DFT results

crystal	symmetry	case	theory	result
Mo2CrRuN4	P-3m1	-	r2SCAN meta-GGA	density of electronic states g(E) within roughly 0.2 eV on either side of the Fermi level 0.719 states/eV per atom
Hf3Ru2Pd	-	(101) film, around 12 Å thick, {310} surface in the parent cubic setting, substitutional Co on the outermost Ru sites	r2SCAN meta-GGA	density of electronic states g(E) within roughly 0.2 eV on either side of the Fermi level 0.603 states/eV per atom; electron spin polarization in an energy window around E_F 17.94 %; maximum site-projected spin moment 1.387 μB
CuGa2Te4	I-42m	(101) surface plane, film 5.2 angstroms in thickness	r²SCAN+D4+SOC	density of electronic states g(E) within roughly 0.2 eV on either side of the Fermi level 0.922 states/eV per atom
CaPtGa2	Cmcm	(001) surface plane, film 6.9 angstroms in thickness	DFT (PBEsol)	density of electronic states g(E) within roughly 0.2 eV on either side of the Fermi level 0.439 states/eV per atom